Calculated properties

- KCu4Se2 [R-3m]: r2SCAN theoretical band gap E_g 0.00 eV
- FeK2C4O4 [Fddd, orthorhombic]: HSE06 theoretical band gap E_g 4.64 eV
- WNb3Se8 [Cm, monoclinic]: r²SCAN+rVV10 formation energy per atom -0.90 eV per atom
- Ru2Sc [P63/mmc, hexagonal], (21-30)-oriented surface: r²SCAN+rVV10 workfunction 4.05 eV